Calculated properties

Crystal	Space group	Theory	Energy separation between the two highest valence bands [eV]
AuScS2	R3m	r2SCAN meta-GGA	0.00